At the r2SCAN+rVV10 level, EtSH adsorbed on Si(100)-(2×1), with one NH2 and one H on each dimer, and every NH2 on the same side of the row (molecular adsorption, coverage 0.85 nm⁻²) (remark: not checked against measurements) shows an adsorption energy (negative if bound) of -0.40 eV.
At the optB88-vdW//rev-vdW-DF2 level, SiCl3N(CH3)2(ads) on Mo3Si(110) with Si termination (remark: the same calculation in rev-vdW-DF2 missed its lab check; an adsorbed state has a lower form, perhaps behind a barrier) shows an adsorption energy (negative if bound) of -0.90 eV and a formation energy (against CH4(g), NH3(g), SiH4(g), HCl(g) and H2(g)) of -2.12 eV.
According to RPBE-D3//r2SCAN+rVV10, TiCl4 adsorbed on bare amorphous HfO2 (coverage 0.84 per nm², intact) (remark: not checked against measurements; partly dissociated, with a bond stretched by over 18%; one small patch, and a learned potential made the glass) has an adsorption energy (negative if bound) of -2.39 eV.
According to rev-vdW-DF2//r2SCAN+rVV10, atomic N on the (0001) face of β-Si3N4 with 6.0 OH and 6.0 NH per nm² (θ = 0.67 nm⁻²) (remark: not checked against measurements; the surface is metastable, as it has a lower form; a bond of the surface opens) has an adsorption energy (negative if bound) of -1.66 eV and an adsorption energy (against half a free N2 molecule) of 3.50 eV.